monoclinic HfO2 (P21/c), Sc on Hf's site next to Ta on Hf's site, charge +1, spin 1/2, about C1 symmetry, nucleus: Sc with 7 O at 2.05 to 2.31 Å, part of the defect, 2.19 Å from the atom with the most spin | DD-PBE0 on HSE06 geometries (remark: not checked against measurements) | C_Q(⁴⁵Sc) -14.1 MHz
titanium disilicide (Cmcm), C hopping between interstitial positions | DFT (r2SCAN) (remark: not checked against measurements) | migration energy E_m along [001] excluding zero-point energy 1.69 eV | ZPE-corrected diffusion barrier along [001] 1.66 eV